{"formula": "a C vacancy near the interface of SiO2 on the polar faces of 4H-SiC (model 3)", "case": "1.2 Å into the 4H-SiC from interface 1, the Si face, (0001), of 4H-SiC against SiO2, at a site bonded to 4 Si", "xc": "DFT (r2SCAN)", "remark": "one site in one model; not converged with the cell's size; the same calculation in HSE06 missed its lab check", "transition level above valence band of 4H-SiC (-1/-2) [eV]": 2.49}
{"formula": "O at an interstitial site near the interface between (0001)-oriented 4H-SiC and its Al2O3 overlayer", "case": "5.2 Å from interface 2 on the amorphous Al2O3 side, C face (000-1) of 4H-SiC, q = 0: 2 Al bonds, q = -2: 3 Al bonds", "xc": "TASK", "remark": "one site in one model; one charge is only metastable; the defect moves or rebonds away from this site; the same calculation in HSE06 missed its lab check", "transition level above valence band of 4H-SiC (0/-1) [eV]": -0.29}